According to vdW-DF-cx, monoclinic SnIrSe$_{4}$ [C2/m] has a D(E) averaged from about 0.2 eV below to about 0.2 eV above E$_{F}$ of 0.629 states/eV per atom.

At the DFT-HSE06 level, orthorhombic CdLiCsTeSe [C222$_{1}$] shows an average distance d$_{avg}$ from Se to the 4 nearest atoms of 2.665 angstrom.

At the rVV10 level, 4H-tin disulfide shows a cell volume per atom of 23.7 Å3/atom.

According to DFT-PBEsol, monoclinic Ag$_{2}$CuAu$_{3}$ [C2/m] has a formation energy per atom of -0.03 eV per atom.